1. orthorhombic CrZrP (Pnma, no. 62): DFT (PBE) volume 15.0 Å³/atom